Calculated properties

compound, symmetry, case, method, result
HfPt6Ag, P4/mmm, "neutral Pt-on-Ag antisite, 32-atom cell, from the pure elements", PET-MAD-S 1.6 (machine-learned potential), energy of formation 0.18 eV
WMoSi2, P4mm, "substitutional Hf on the Mo site, on 1 of 8 sublattice sites", SG4, electronic density of states near the Fermi level (within about 0.4 eV) 0.350 states/eV per atom
K2Cd2F2BrCl3, Pm, -, SevenNet-0+D3(BJ) (machine-learned potential), Hill-averaged shear modulus GH 3.35 GPa; Hill-averaged Young's modulus 9.45 GPa; highest phonon frequency at q = 0 for the cell used in the calculation 356.9 cm⁻¹; ν (Hill average) 0.412; isotropic aggregate VP 2.615 km s⁻¹; transverse wave speed cT in a polycrystalline solid 1.012 km s⁻¹
Zr5RuFe4, P4/mmm, -, HSE06 hybrid DFT, magnetic moment per atom 0.34 μ_B/atom